* Ca₂PbS₃ [#164]: DFT (LDA) (remark: doubtful: it includes the strain energy of another functional's geometry) ΔH_f -1.8 eV per atom
* NaPH₂ [#44]: hybrid DFT (HSE06) ΔH_f -0.2 eV per atom
* Al₅N₂As₃ [#44]: PET-MAD-S 1.6 (machine-learned potential) softest optical mode frequency at q = 0 (negative if unstable) 99.69 1/cm
* ordered ZnPbAs₀.₅PSb₀.₅ [#5]: PET-MAD-S 1.6 (machine-learned potential) ΔH_f -0.1 eV per atom